LiGaO2 in Pna21 / RPBE / static εr 7.6 [experiment: static permittivity 8.5 (for longitudinal-wave transducer element)]
tetragonal BaO2 / r2SCAN0 / static εr 12.8 [experiment: static permittivity 10.7 (C11, at 2 MHz)]